* CuGeIrS4 (Imma): r2SCAN ΔH_f -0.5 eV per atom